Calculated properties

LiYS$_2$(101) surface (space group No. 141), 9.7 Å film / HISS / electron affinity: 3.04 eV
TaNb$_2$W$_8$ (space group No. 12) / PBEsol / lowest optical phonon at the zone centre (negative if imaginary): 106.8 cm⁻¹